We ran RPBE on SrCdSbF in P4/nmm and found that its ΔEf is -1.82 eV atom⁻¹.
When a 2D form of 1T-NbSe2 (1 layer) is calculated with SevenNet-0 (machine-learned potential) (remark: doubtful: it includes the strain energy of another functional's geometry), the ΔEf is -0.81 eV atom⁻¹.
We ran PBEsol on MgCd2Hg3O6 in Cm and found that its ΔEf is -0.87 eV atom⁻¹.
We ran PET-OMat-S (machine-learned potential) on Nb3MoS8 in Cm (remark: doubtful: it includes the strain energy of another functional's geometry) and found that its ΔEf is -0.96 eV atom⁻¹.
We ran MACE-MPA-0+D3(BJ) (machine-learned potential) on a 2D form of ordered Hf0.5Zr0.5SSe in Cm (1 layer) and found that its ΔEf is -1.41 eV atom⁻¹.
When Sr2VTaO6 in P4/mmm is calculated with PBEsol (remark: doubtful: it includes the strain energy of another functional's geometry), the ΔEf is -2.96 eV atom⁻¹.
We ran PBEsol on HfWO4 in P21 and found that its ΔEf is -2.65 eV atom⁻¹.
We ran PBEsol on a sheet of HfZrSeS3 and found that its ΔEf is -1.51 eV atom⁻¹.
We ran r2SCAN on Cd3Se2Te in P6_3mc and found that its ΔEf is -0.67 eV atom⁻¹.
We ran PBE on ordered Ge0.5Si0.5O2 in P2_1 and found that its ΔEf is -2.20 eV atom⁻¹.
We ran LDA on Hf2ZrS3Se3 in P3m1 (remark: doubtful: it includes the strain energy of another functional's geometry) and found that its ΔEf is -1.51 eV atom⁻¹.
When RbKSeBr3Cl3 in R3m is calculated with SevenNet-l3i5 (machine-learned potential) (remark: doubtful: it includes the strain energy of another functional's geometry), the ΔEf is -1.06 eV atom⁻¹.
We ran MACE-MPA-0 (machine-learned potential) on Fe3NiB2 in Fmm2 and found that its ΔEf is -0.26 eV atom⁻¹.
When ordered Sn0.125Ge0.25Si0.625 in Amm2 is calculated with PBEsol, the ΔEf is 0.07 eV atom⁻¹.
We ran r2SCAN on Cs3Rb3Cl3IBr2 in Cmm2 (remark: doubtful: it includes the strain energy of another functional's geometry) and found that its ΔEf is -2.10 eV atom⁻¹.
We ran MACE-MPA-0 (machine-learned potential) on ordered Mg0.5Zn0.5SiO3 in R3 and found that its ΔEf is -2.57 eV atom⁻¹.
We ran PBE on Al5InP6 in Cm (remark: doubtful: it includes the strain energy of another functional's geometry) and found that its ΔEf is -0.56 eV atom⁻¹.
When Sr2CrO4Cl in Pbcm is calculated with PBEsol, the ΔEf is -2.61 eV atom⁻¹.
When CoNiRuSi6 in Imm2 is calculated with PW91 (remark: doubtful: it includes the strain energy of another functional's geometry), the ΔEf is -0.35 eV atom⁻¹.
When Fe2AsI in P4mm is calculated with rev-vdW-DF2, the ΔEf is 0.02 eV atom⁻¹.
When ordered In0.75Ga0.25Te0.875S0.125 in Amm2 is calculated with PBEsol, the ΔEf is -0.30 eV atom⁻¹.
We ran PBE on a 2D form of TaS2 in R-3m (1 layer) (remark: doubtful: it includes the strain energy of another functional's geometry) and found that its ΔEf is -1.10 eV atom⁻¹.
When MoGeC2 in P3m1 is calculated with PBEsol, the ΔEf is 0.52 eV atom⁻¹.
When NbW2S6 in Cm is calculated with PET-OMat-S (machine-learned potential) (remark: doubtful: it includes the strain energy of another functional's geometry), the ΔEf is -0.88 eV atom⁻¹.
We ran r2SCAN+rVV10 on Ta5Sb2As2 in C2/m (remark: doubtful: it includes the strain energy of another functional's geometry) and found that its ΔEf is -0.42 eV atom⁻¹.
When B2NP in R3m is calculated with PW91 (remark: doubtful: it includes the strain energy of another functional's geometry), the ΔEf is -0.40 eV atom⁻¹.
We ran SevenNet-l3i5 (machine-learned potential) on CoAgAl4 in R-3m and found that its ΔEf is -0.29 eV atom⁻¹.
When TiWC in P3m1 is calculated with PET-OMAD-S (machine-learned potential), the ΔEf is -0.54 eV atom⁻¹.
When a 2D form of ordered TiMoTe0.5Se3.5 is calculated with LDA (remark: doubtful: it includes the strain energy of another functional's geometry), the ΔEf is -0.68 eV atom⁻¹.
When ZnIn2 in I4/mcm is calculated with PBE, the ΔEf is 0.03 eV atom⁻¹.
We ran MACE-MPA-0 (machine-learned potential) on ordered LiMgAs0.75P0.25 in P-43m and found that its ΔEf is -0.74 eV atom⁻¹.
We ran MACE-MPA-0 (machine-learned potential) on Hf2TiSi3O12 in P2 and found that its ΔEf is -3.17 eV atom⁻¹.